First-principles data

crystal, space group, system, theory, remark, conduction band minimum below the vacuum level [eV]
monoclinic Tl2Hg3S4 (20-1), No. 15, "terminated by Tl over S, Hg, Tl, HgS2 and S, from the bulk band edges", HSE06 hybrid DFT, -, 3.6
alpha-HgI2, P42/nmc, "(114) surface, ending in half a plane of I over half a plane of Hg, half a plane of I and I, from the bulk band edges", HSE06 hybrid DFT, -, 4.7
orthorhombic SrV3O9 (010), No. 20, "terminated by 2 O over 2 V, from the bulk band edges", r2SCAN meta-GGA, -, 7.7
cubic Mg3ZnO4 (100), No. 221, "terminated by MgZnO2 over Mg2O2, from the bulk band edges", r2SCAN meta-GGA, -, 1.6
triclinic Cu4Ga3AlSe8 (001), No. 1, "terminated by Cu over Se, Cu, Se and Al, from the bulk band edges", r2SCAN meta-GGA, -, 4.3
orthorhombic La2SnO5 (001), No. 62, "terminated by O over O and Sn, from the bulk band edges", HSE06 hybrid DFT, -, 2.1
tetragonal BaAu2O4 (101), No. 88, "terminated by a half layer of Au over Ba, from the bulk band edges", r2SCAN meta-GGA, -, 2.7
trigonal SrZn2As2 (0001), No. 164, "terminated by Zn over As, from the bulk band edges", r2SCAN meta-GGA, -, 3.9
tetragonal Al2SbAs (001), No. 122, "terminated by a half layer of Al over SbAs, from the bulk band edges", r2SCAN+rVV10, -, 4.0
Ga-1212 (Sr2PrCu2GaO7), -, "(310) facet, terminated by Cu over Ga, from the bulk band edges", r2SCAN meta-GGA, 4f levels left out, 3.7
hexagonal Sr6GaN5 (10-11), No. 193, "terminated by GaN over Sr, from the bulk band edges", r2SCAN meta-GGA, -, 2.2
tetragonal MgHg2Cd2Se5 (001), No. 119, "terminated by a half layer of Hg over Se and Cd, from the bulk band edges", r2SCAN+rVV10, -, 5.1
La2ZnSnO6, R-3, "(11-20) surface, ending in 2 O over O, from the bulk band edges", r2SCAN meta-GGA, -, 2.4
monoclinic Cu2CdSnTe3S (11-1), No. 8, "terminated by Te over Sn, from the bulk band edges", r2SCAN+rVV10, -, 4.6
CdC12N2H10Br2, P-1, "(100) surface, ending in Br over H, from the bulk band edges", r2SCAN+rVV10, -, 4.6
MgCdTe2, Amm2, "(010) surface, ending in half a plane of CdTe over MgTe, from the bulk band edges", HSE06 hybrid DFT, -, 3.1